DFT results

We ran rev-vdW-DF2 on the dissociation step *CH2C(CH)CH2 → *CH2CCH2 + *CH on the (110) facet of IrAl terminated by both Al and Ir (remark: this method missed its lab check) and found that its activation barrier relative to the adsorbed reactant is 0.63 eV.

We ran HSE06-D3(BJ)//r2SCAN+rVV10 with a CCSD(T) cluster correction on the etch step (*O)3Si(CH3) + HF(g) + H2O(g) → (*O)2SiF(CH3) + *OH + H2O(g) (HF breaking the Si-O back bond, with H2O as the proton's relay) on amorphous SiO2 surface bearing 4.1 Si-CH3 groups per square nanometer (Si site with initial Si-O bond lengths of 1.62, 1.64 and 1.67 Å and Si-C of 1.85 Å, cleavage of the 1.62 Å bond, 1.45 nm² surface cell) (remark: not checked against measurements; may include the release of crowding strain; one patch of a glass that a learned potential made; one site of one small amorphous model) and found that its ΔE_rxn with reactants and products at infinite separation is -0.07 eV and its ΔE_rxn from isolated reactants to adsorbed products (before desorption) is -0.54 eV.

We ran HSE06 ΔSCF on a Si atom (bonded to 4 O at 1.59 to 1.63 Å; 1.6 Å into the amorphous SiO2 from the interface) in a stack of SiO2/Si(001) (remark: atoms' shifts narrowly missed their lab check; one small model of the interface; the frozen core made Si's shifts 12% too large in test molecules; includes this model's interface dipole) and found that its Si 2p BE shift (reference: mean Si⁰ peak position inside the Si layer) is 3.70 eV.

When a C dangling bond (three Si back bonds) near the interface of SiO2 with the polar faces of 4H-SiC (0.8 Å into the 4H-SiC from interface 2, the C face, (000-1), of 4H-SiC against SiO2, total charge 0, reaction: C• + HF → C-F + H) is calculated with DFT-HSE06 (remark: one path at one site in one model; not checked against measurements), the energy of the initial state with respect to the neutral dangling bond plus free HF is 0.72 eV, the relative energy of the transition state (zero: separated neutral dangling bond and HF gas molecule) is 3.37 eV, the formation energy of the final state from the neutral dangling bond and gas-phase HF is 2.28 eV and the asymptotic reaction energy (separated reactants to separated products) is 2.19 eV.

We ran DFT-r2SCAN on a vacancy on the oxygen sublattice in A-lanthanum oxide (on O bonded to 6 La at 2.73 Å on average, magnetization 0 μB per cell at charge 0 and 1 μB per cell at charge -1) (remark: one charge is never the lowest (negative U); one charge would lose its carrier to a band; such energies were too low in their lab check) and found that its vertical defect-to-conduction-band transition energy, initial charge -1 is 0.79 eV.

We ran DFT-r2SCAN on an In atom (neighbours O at 2.10, 2.12, 2.14, 2.20, 2.23 and 2.27 Å; nearest metal In at 3.07 Å; 4.95 Å from the defect) at an O vacancy (charge +1; the missing O was bonded to 1 Ga and 3 Zn; nearest metals Ga at 1.6 Å, Zn at 2.0 Å, Zn at 2.1 Å, Zn at 2.3 Å and Zn at 3.3 Å) in amorphous In-Ga-Zn oxide (In:Ga:Zn = 1:1:2) (remark: a learned potential made the glass; this form is never the stable one in HSE06) and found that its s-orbital spin population in the atom's PAW sphere is 0.002 electrons, its p spin population ρp inside the atom's PAW sphere is 0.001 electrons and its d-projected spin population within the atomic PAW sphere is 0.001 electrons.

We ran PBEsol ΔSCF on r2SCAN+rVV10 geometries on a Cl atom (in Cl2Si; bonded to Si, and to Rh of the surface; one of 2 alike) of reacted Si2Cl6 (split into 2 × Cl2Si (on Rh) and 2 × Cl (on Rh)) on clean Rh(111) surface (coverage = 1.01/nm2) (remark: its lab check passed, but had no case like this; other products may be lower) and found that its BE(Cl 2p3/2) relative to the Fermi edge with single-line experimental calibration is 198.82 eV.

We ran scalar-relativistic CCSD(T) on the isolated neutral H–Bi diatomic system (head-on impact, CM-frame energies, lowest electronic state obtained) (remark: not checked against measurements) and found that its turning-point distance for a collision energy of 300 eV is 0.3904 Å, its turning-point distance for a collision energy of 1000 eV is 0.232 Å and its turning-point distance for a collision energy of 3000 eV is 0.1348 Å.

When P on Ge's site at the I3 (T2) stacking fault on (0001) in Ge [P63/mmc] (charge +1, relative to its site in the bulk) is calculated with PBEsol on rescaled r2SCAN geometries (VASP) (remark: not checked against measurements), the site energy at 1.2 Å from the fault center (hexagonal stacking) is 0.005 eV and the site energy at 2.1 Å from the fault center (cubic stacking) is 0.006 eV.

We ran PBEsol on rescaled r2SCAN geometries (VASP) on Se on Si's site at the triple Shockley stacking fault (5,3) on (0001) in silicon carbide [P63mc, #186] (4H, Zhdanov sequence towards the Si face, q = 0) (remark: not checked against measurements; a lower structure may be missing) and found that its stacking-fault segregation energy (site closest to the fault plane, bulk k-site reference, negative if favorable) is 0.110 eV and its E_seg at the lowest-energy site near the fault (referenced to the cubic site in the bulk, negative means bound) is -0.030 eV.

When Lu5Au2Te2 [Cmce, #64] (relaxed using the r2SCAN functional, b the shortest axis and a the longest) is calculated with DFT-HSE06 (remark: without dispersion, so weakly bound layers or chains may lie too far apart), the areal ballistic conductance for transport normal to the (111) plane is 0.212 ×10¹⁵ S/m².

When Ti on Hf's site in HfO2 [Pca21] (with the pure elements as reservoirs) is calculated with DFT-HSE06 (remark: a hybrid suits this metal reservoir poorly; not checked against measurements), the formation energy with the Fermi level at midgap is 1.84 eV, the energetically most favorable charge state, Fermi level halfway between VBM and CBM is 0.00 e, the formation energy (charge +2, Fermi level at VBM) is -0.02 eV, the formation energy (charge 0, Fermi level at VBM) is 1.84 eV, the formation energy (charge -1, Fermi level at VBM) is 5.56 eV and the formation energy (charge -2, Fermi level at VBM) is 10.77 eV.

When the short-circuited Ru(0001)/Pca2_1-Hf0.5Zr0.5O2(111)/Ru(0001) heterostructure (6 cation planes thick, ordered alloy, hcp Ru strained to fit the film, abrupt single-domain model, polarization counted from cubic fluorite, with Y in place of all the outermost cations and 1/2 O removed for each outermost cation at its top interface, polarized toward the top interface) is calculated with RPBE on r2SCAN+rVV10 geometries (remark: not checked against measurements), the out-of-plane E-field in the film (negative if depolarizing) is 1.9 MV/cm.

When a-In-Ga-Zn-O (In:Ga:Zn = 1:3:6) containing an H_i defect (simulation cell of 154 atoms, sample ID 8) is calculated with DD-PBE0 + transition-state theory with r2SCAN prefactors (remark: a learned potential made the glass; the activation energy is too high, to judge by measurements), the activation energy of the defect diffusion coefficient, charge +1, 100–400 °C is 1.22 eV and the lg(D0 / cm² s⁻¹), charge state +1, Arrhenius fit over 100–400 °C is -1.1.

We ran transition-state theory with Eckart tunneling on ωB97M-V//ωB97X-D3(BJ) on the gas-phase abstraction TiCpCl3 + CH3 → TiCpCl2 + CH3Cl (remark: not checked against measurements) and found that its log10(k∞/k_coll) at 100 °C is -10.5, its log10(k∞/k_coll) at 200 °C is -9.3, its log10(k∞/k_coll) at 300 °C is -8.4 and its log10(k∞/k_coll) at 400 °C is -7.8.

We ran non-spin-polarized r2SCAN+rVV10//rev-vdW-DF2 in VASP on the reaction CHC* → C2* + H* on Cu(111) (remark: the same calculation in rev-vdW-DF2 missed its lab check; these minima needn't be the lowest) and found that its activation barrier of the forward step, referenced to the local minimum just before the saddle point is 1.386 eV and its transition-state energy relative to the local minimum just after it on the reaction path is 0.843 eV.